A (110)-oriented surface of Pb4InTe5 in #139 (12.8-Å-thick slab) was studied in r2SCAN meta-GGA, where its average DOS within approximately ±0.2 eV of the Fermi level equals 0.144 states/eV per atom. A (001) film of NbC (about 11 Å thick, with Hf for the outermost Nb) was studied in DFT (PBEsol), where its average DOS within approximately ±0.2 eV of the Fermi level equals 0.317 states/eV per atom. The (010) surface of ZrTi3N4 in C2/m (6.1 Å film) was studied in DFT (PBE), where its average DOS within approximately ±0.2 eV of the Fermi level equals 0.514 states/eV per atom. Within DFT (PBEsol), VTiGe2 in #44 is found to have an average DOS within approximately ±0.2 eV of the Fermi level of 0.688 states/eV per atom, an average band velocity magnitude at E_F of 3.561 10⁵ m/s, a shear modulus (VRH average) of 36.90 GPa, a Hill-averaged Young's modulus of 101.9 GPa, a ν_H of 0.381 and a polycrystalline longitudinal sound velocity of 5.307 km s⁻¹. A (001) film of NaHg (about 8 Å thick, with Au for the outermost Hg) was studied in DFT (PBE), where its average DOS within approximately ±0.2 eV of the Fermi level equals 0.356 states/eV per atom. Within DFT (PBE), the (001) surface of SnBi in Cmce (6.5 Å film) (remark: doubtful) is found to have an average DOS within approximately ±0.2 eV of the Fermi level of 0.360 states/eV per atom. A (110)-oriented surface of β′-ZnCu (6.2-Å-thick slab) was studied in DFT (PBE) (remark: doubtful), where its average DOS within approximately ±0.2 eV of the Fermi level equals 0.372 states/eV per atom. Within DFT-LDA, a (10-10)-oriented surface of MoVAs2 in #164 (11.4-Å-thick slab) is found to have an average DOS within approximately ±0.2 eV of the Fermi level of 0.798 states/eV per atom. A (010)-oriented surface of NiCoGeSi in #31 (15.8-Å-thick slab) was studied in r2SCAN meta-GGA, where its average DOS within approximately ±0.2 eV of the Fermi level equals 0.529 states/eV per atom. Within DFT (PBE), a (100)-oriented surface of TaTi in #65 (4.9-Å-thick slab) is found to have an average DOS within approximately ±0.2 eV of the Fermi level of 1.364 states/eV per atom. Within r2SCAN+SOC, a (11-20)-oriented surface of Hg2MgLi4Ge in #160 (4.6-Å-thick slab) is found to have an average DOS within approximately ±0.2 eV of the Fermi level of 0.335 states/eV per atom. Within BLYP, a (010)-oriented surface of FeTeS in #14 (8.9-Å-thick slab) (remark: doubtful) is found to have an average DOS within approximately ±0.2 eV of the Fermi level of 0.647 states/eV per atom. A (110)-oriented surface of cubic TiC (12.3-Å-thick slab) was studied in DFT (PBE), where its average DOS within approximately ±0.2 eV of the Fermi level equals 0.362 states/eV per atom. CdCuSe2 in R3m was studied in DFT (PBE), where its average DOS within approximately ±0.2 eV of the Fermi level equals 0.560 states/eV per atom and its average band velocity magnitude at E_F equals 4.114 10⁵ m/s. Within DFT (PBE), a (001) thin film of MoW2Si6 (film thickness ca. 10 Å, Miller indices {100} in the underlying tetragonal lattice, Ta substitution at the outermost W positions) is found to have an average DOS within approximately ±0.2 eV of the Fermi level of 0.457 states/eV per atom. A (001)-oriented surface of lacunar spinel Ta4GaSe8 (10.3-Å-thick slab) was studied in r2SCAN+rVV10, where its average DOS within approximately ±0.2 eV of the Fermi level equals 0.346 states/eV per atom.